1. transition state for the gas-phase abstraction reaction Al(CH3)3 + NH2 → Al(CH2)(CH3)2 + NH3, doublet pathway: ωB97X-D3(BJ) magnitude of the imaginary frequency 1431 cm-1, Al-N distance (additional bond between the two reactants) 1.93 Å, Al-N Mayer bond order (additional bond between the two reactants) 0.71, total Hirshfeld charge on the first reactant's atoms 0.07 e, net spin population on the first reactant's atoms 0.91
2. surface reaction SiH4_ad → SiH3_ad + H_ad on Si-terminated MoSi2(112) (tetragonal phase) in the presence of 16.9 coadsorbed F per nm², simulation cell of 1.24 nm² in the surface plane: harmonic transition-state theory on RPBE//rev-vdW-DF2 (remark: the surface itself rearranges; the layer has a lower arrangement that the search missed; the layer rearranges into a higher form than its reference, and a lower one may exist; may include a further rebuilding of the surface; the reactant is unbound in this method, so this means little) log10 of the forward rate constant in s⁻¹ (200 °C) -14.0, log10 of the forward rate constant in s⁻¹ (300 °C) -9.7, log10 of the forward rate constant in s⁻¹ (400 °C) -6.7
3. Ir (Fm-3m), cleavage on the (110) plane, with a stepped cut in a cell of 2.72 × 7.69 Å: r²SCAN (remark: not checked against measurements; r2SCAN probably overstates the clean faces' magnetism) relaxed work of separation (both faces together, for the lowest structure found in r2SCAN) 6.21 J/m²
4. gaseous SnCl2(OH2), name: aquadichlorotin: binary-encounter-Bethe (BEB) theory on G0W0 levels//ωB97X-D3(BJ) (remark: not checked against measurements) electron-impact ionization rate coefficient (Maxwellian electrons, kT = 2 eV) 4.2e-16 m³/s, electron-impact ionization rate coefficient (Maxwellian electrons, kT = 3 eV) 3.4e-15 m³/s, electron-impact ionization rate coefficient (Maxwellian electrons, kT = 5 eV) 2.2e-14 m³/s, electron-impact ionization rate coefficient (Maxwellian electrons, kT = 10 eV) 1.1e-13 m³/s
5. amorphous Ga2O3 (a-Ga2O3), O atom (bonded to 3 Ga; 2.92 Å from the defect) at an O vacancy (charge 0; the missing O was bonded to 3 Ga; nearest metals Ga at 1.7 Å, Ga at 1.7 Å, Ga at 2.1 Å, Ga at 3.1 Å and Ga at 3.2 Å): HSE06 on r2SCAN geometries (remark: such values missed their lab check; a learned potential made the glass; the sign means little, as η is near 1) quadrupole coupling C_Q of ¹⁷O -5.26 MHz
6. nickel monoaluminide (Pm-3m), Bi substituting for Ni: r²SCAN (remark: not checked against measurements; may not be converged with the cell's size) solution energy (against bulk Bi and bulk Ni) 5.68 eV
7. Si2CN4 (Aea2), K on Si's site: HSE06 emission width at 300 K (electron capture at charge -2) 0.80 eV
8. rhombohedral Bi2Se3 (R-3m), P on Se's site, on the 6c site with 3 Bi neighbours at a mean 2.85 Å: HSE06 (remark: a further charge may be stable; a charge may not be stable; this method missed its lab check) highest stable charge 5 e, lowest stable charge -1 e
9. osmium (P6_3/mmc), freestanding 3.01 nm (11-20) film, number of atomic layers: 22, T: 300 K, transport axis: [1-100]: RPBE on rescaled r2SCAN geometries (remark: not checked against measurements; functionals differ widely on its moments) ballistic conductance per width (Fermi level shifted by -0.2 eV) 24.8 G₀/nm, ballistic conductance per width (Fermi level shifted by -0.1 eV) 25.0 G₀/nm, ballistic conductance per width (Fermi level shifted by +0.1 eV) 25.8 G₀/nm, ballistic conductance per width (Fermi level shifted by +0.2 eV) 25.2 G₀/nm
10. zinc-blende GaP (F-43m), S on P's site, in its lowest form at each charge: r²SCAN (remark: not checked against measurements) relaxation volume (charge +1, Fermi level at the valence band top) 2.3 Å³, relaxation volume (charge +1, Fermi level at the conduction band bottom) -0.7 Å³, slope of the formation energy with tensile biaxial strain in the (001) plane (charge +1, Fermi level at the valence band top) -15 meV/%, slope of the formation energy with tensile strain under uniaxial stress along [110] (charge +1, Fermi level at the valence band top) -7 meV/%
11. Ge-Ge bond oxidation of GeH(GeH3)(SiH3)-GeH3 (SiGe cluster model) by peracetic acid in aqueous solution, single-step oxidation in 1 M etchant, 3 extra water molecules treated explicitly: PBE0-D3(BJ)/SMD//B3LYP-D4 (remark: this method missed its lab check; the change with temperature is unreliable; B3LYP-D4 and ωB97M-V disagree, so the saddle may be misplaced; ωB97M-V's barriers for Ge and SiGe are far above those from measured etch rates) log10 of the Eyring rate per bond in s⁻¹ (80 °C, 1 mol/L of etchant) -7.5
12. diamond (carbon), Sn-N pair (Sn_C–N_C), charge 0, spin 1/2, about Cs symmetry, nucleus: C with 4 C at 1.49 to 1.56 Å, 1.49 Å from the atom with the most spin, mean of 2 alike: r2SCAN on HSE06 geometries net spin on the atom (in its Voronoi cell) -0.003 electrons
13. GaAl7N8 (Cm), Re on Ga's site, an ordered alloy: r2SCAN with HSE06 band edges (remark: spin-orbit coupling matters here, and is left out; less sure for a partly filled d or f shell; the host's gap may be too narrow) transition level above valence band (-1/-2) 4.92 eV, transition level below conduction band (-1/-2) 0.31 eV
14. gas-phase dissociation Zr(OMe)4(NCMe) → Zr(OMe)4 + MeCN, NCMe: acetonitrile: ωB97M-V//ωB97X-D3(BJ) (remark: not checked against measurements) bond dissociation energy at 0 K 0.28 eV
15. ZnMgO2 (Pmc2_1), Cr substituting for Mg, alloy with ordered site occupancies: HSE06 (remark: a further charge may be stable; this method missed its lab check) highest stable charge 2 e, lowest stable charge 0.00 e
16. amorphous In2O3 with an amorphous HfO2 overlayer, O atom (bonded to 2 Hf at 2.02 to 2.06 Å and 1 In at 2.04 Å; 3.1 Å from the defect's centre; 1.2 Å into the amorphous HfO2 from the interface) at interstitial H (charge +1; 1.0 Å into the amorphous In2O3 from the interface) in a stack: r2SCAN ΔSCF on HSE06 geometries (remark: atoms' shifts narrowly missed their lab check; one small model of the interface) core-level O 1s binding-energy shift (relative to the same atom without the defect) 0.39 eV
17. luzonite Ga3AlAs4 (P-43m), interstitial Co, an ordered alloy: r2SCAN with HSE06 band edges (remark: a lower state may be missing; a charge may not be stable) lowest stable charge -1 e
18. SiO2(101) (α-cristobalite, 4.9 single silanols/nm²), gain peak (mostly the C-C stretch of CH3 bonded to C; the higher in wavenumber of 2 such) in the infrared difference spectrum (after less before, reacting groups only, field normal to the surface, 20 cm-1 line width) of the step O-H* + Hf(NEt2)4 → O-Hf(NEt2)3* + HNEt2, lateral cell size 1.6 nm²: r2SCAN+rVV10 (remark: not checked against measurements; the product may have lower forms) infrared intensity gained (per cell, as that of one line of the same height) 190 km/mol
19. hydroxylated (111) surface of bixbyite Y2O3 with a bridging OH density of 3.1 nm⁻², band of the Mo-Cl stretch of Cl bonded to Mo (mixed with the skeletal bend at Mo bonded to Cl and three O; one mode per cell) at the reacting site after the step O-H* + MoO2Cl2 → O-MoO2Cl* + HCl, lateral cell size 1.9 nm²: PBEsol (remark: not checked against measurements; the product may have lower forms; rough, from few k-points) infrared intensity (per cell, summed over both in-plane directions) 6.6 km/mol
20. pristine (0001) facet of β-phase Si3N4, Mo atom (in C5MoO5; bonded to 5 C, and to N and Si of the surface) of reacted Mo(CO)6 (split into C5MoO5 (on N and Si) and CO (on N and Si)), adsorption density 0.67 nm⁻²: PBEsol ΔSCF on r2SCAN+rVV10 geometries (remark: not checked against measurements; the surface is metastable, as it has a lower form; other products may be lower; less sure for a transition metal in a compound) core-level Mo 3d5/2 binding-energy shift (relative to Mo bonded to 6 C in gaseous hexacarbonylmolybdenum) -0.95 eV
21. hydroxylated monoclinic HfO2(-111), with 2.3 terminal OH and 2.3 bridging OH per nm², C atom (bonded to N and 3 C) of intact adsorbed tBuNH2, coverage 0.76 per nm²: PBEsol ΔSCF on r2SCAN+rVV10 geometries (remark: not checked against measurements) core-level C 1s binding-energy shift (relative to C bonded to N and 3 C in gaseous tBuNH2) -0.27 eV
22. rhodium aluminide (Pm-3m), Si diffusion via vacancies, replacing aluminum, with an aluminum-site vacancy as its partner: optB86b-vdW on r2SCAN geometries (remark: not checked against measurements) solute-vacancy binding energy (positive if they attract) 0.29 eV
23. non-crystalline GeSe2, reaction Se-Se + HBr → Se-Br + H-Se of one molecule with one Se-Se bond, at one 2.41 Å bond picked for a low transition state, with the attacked Se bonded to 1 Ge and 1 Se, and the leaving Se to 1 Ge and 1 Se at an angle of 86° to the bond: PBE0-D3(BJ) on r2SCAN+rVV10 geometries (remark: a learned potential made the glass) calculated gap of the cell at Γ (before the molecule comes) 2.59 eV, calculated gap of the cell at Γ (with the molecule beside it, before it reacts) 2.58 eV, calculated gap of the cell at Γ (at the transition state) 2.56 eV, calculated gap of the cell at Γ (in the product) 2.57 eV
24. HfSSe-on-GaSe bilayer, AbbA CaB stacked, with the HfSSe layer ordered Se-Hf-S upward, bottom-up stacking notation, uppercase anions, strained into a commensurate 1×1 cell: HSE06 on r2SCAN+rVV10 geometries (remark: not checked against measurements) calculated band gap 1.4 eV